DFT results

* CCCCHO adsorbed on Ru(10-11): rev-vdW-DF2 (remark: this method missed its lab check) formation energy taking CH4(g), H2O(g) and H2(g) as reference states 4.35 eV